Q: What does GGA-PBEsol give for Ba2NaO4Sc in P4/mmm, tetragonal?
A: The shear modulus (Hill average) is 23.53 GPa, the Young's modulus (Hill average) is 63.61 GPa, the elastic constant C11 is 164.9 GPa, the elastic constant C12 is 39.47 GPa and the elastic constant C13 is 28.58 GPa.

Task: estimate the MACE-MPA-0 (machine-learned potential) result for Be2HgS2Se2Zn in Cmm2, orthorhombic.
Answer: shear modulus (Hill average) 31.75 GPa, Young's modulus (Hill average) 82.18 GPa, highest zone-centre vibration of the computed cell 481.5 cm⁻¹, energy of mixing from HgZn3S2Se2 and HgBe3S2Se2 in the Cmm2 structure -6.129 meV/atom, Poisson's ratio (Hill average) 0.294 and longitudinal speed of sound in a polycrystal 4.580 km/s

Q: What does PET-MAD-S 1.6 (machine-learned potential) give for CdO6P2 in P-31m, trigonal?
A: The shear modulus (Hill average) is 95.26 GPa, the Young's modulus (Hill average) is 243.5 GPa, the elastic constant C11 is 457.0 GPa, the elastic constant C12 is 150.6 GPa, the elastic constant C13 is 81.85 GPa and the elastic constant C33 is 225.5 GPa.

Q: What does MACE-MPA-0 (machine-learned potential) give for AlLa3Sn2Y3Zn3 in Imm2, orthorhombic?
A: The shear modulus (Hill average) is 19.06 GPa, the Young's modulus (Hill average) is 51.16 GPa, the Poisson's ratio (Hill average) is 0.342, the longitudinal speed of sound in a polycrystal is 3.640 km/s, the transverse speed of sound in a polycrystal is 1.784 km/s and the elastic Debye temperature is 200.3 K.

Task: estimate the GGA-PBEsol result for BiNbO4 in Cm, monoclinic.
Answer: shear modulus (Hill average) 30.29 GPa, Young's modulus (Hill average) 80.85 GPa, Poisson's ratio (Hill average) 0.335, longitudinal speed of sound in a polycrystal 4.276 km/s and transverse speed of sound in a polycrystal 2.132 km/s

Q: What does PET-OMAD-S (machine-learned potential) give for BiKSSe in R3m, rhombohedral?
A: The shear modulus (Hill average) is 22.23 GPa, the Young's modulus (Hill average) is 55.36 GPa, the elastic constant C11 is 70.03 GPa, the elastic constant C12 is 18.83 GPa, the elastic constant C13 is 22.57 GPa and the elastic constant C33 is 58.71 GPa.

Task: estimate the PET-MAD-S 1.6 (machine-learned potential) result for AsGeSbZn in Cc, monoclinic.
Answer: shear modulus (Hill average) 32.88 GPa, Young's modulus (Hill average) 82.78 GPa, Poisson's ratio (Hill average) 0.259, longitudinal speed of sound in a polycrystal 4.293 km/s, transverse speed of sound in a polycrystal 2.449 km/s and elastic Debye temperature 275.9 K

Q: What does GGA-PBEsol give for Ga2Hg2O5 in R3m, rhombohedral?
A: The shear modulus (Hill average) is 21.68 GPa, the Young's modulus (Hill average) is 61.88 GPa, the elastic constant C11 is 160.1 GPa, the elastic constant C12 is 131.6 GPa, the elastic constant C13 is 105.5 GPa and the elastic constant C33 is 287.9 GPa.

Task: estimate the r²SCAN result for AsAu2InS4 in P1, triclinic.
Answer: shear modulus (Hill average) 8.26 GPa, Young's modulus (Hill average) 21.25 GPa, Poisson's ratio (Hill average) 0.286, longitudinal speed of sound in a polycrystal 2.214 km/s and transverse speed of sound in a polycrystal 1.212 km/s

Q: What does r²SCAN give for α-alane (AlH3)?
A: The shear modulus (Hill average) is 49.61 GPa, the Young's modulus (Hill average) is 104.0 GPa, the elastic constant C11 is 89.50 GPa, the elastic constant C12 is -14.18 GPa, the elastic constant C13 is 21.99 GPa and the elastic constant C33 is 130.4 GPa.

Task: estimate the SevenNet-0 (machine-learned potential) result for AgCsMgSe2 in Cmme, orthorhombic.
Answer: shear modulus (Hill average) 6.26 GPa, Young's modulus (Hill average) 16.49 GPa, Poisson's ratio (Hill average) 0.318, longitudinal speed of sound in a polycrystal 2.309 km/s, transverse speed of sound in a polycrystal 1.193 km/s and elastic Debye temperature 125.3 K

Task: estimate the PET-OMat-S (machine-learned potential) result for CrTi5 in Cmmm, orthorhombic.
Answer: shear modulus (Hill average) 36.01 GPa, Young's modulus (Hill average) 97.35 GPa, Poisson's ratio (Hill average) 0.352, longitudinal speed of sound in a polycrystal 5.628 km/s, transverse speed of sound in a polycrystal 2.691 km/s and elastic Debye temperature 356.0 K